Calculated properties

crystal  space group  theory  energy separation to the next valence band of the same spin [eV]
rubidium potassium plutonium fluoride Rb2KPuF6  P2_1/c  r2SCAN  0.00
Cs2BaCu2F7  I4/mmm  r2SCAN  0.07